Computed values

near-interface Zn_Hf in an a-HfO₂/a-InGaZn₄O₇ stack, distance to interface 1 = 1.7 Å, in a-HfO₂, O coordination number 7
functional: HSE
remark: one site in one model; shallow levels aren't counted; includes a wider rearrangement of the stack
thermodynamically stable charge state with EF at the valence band maximum of amorphous InGaZn₄O₇: -1 e
defect charge state with the Fermi level at the conduction band edge of amorphous InGaZn₄O₇: -2 e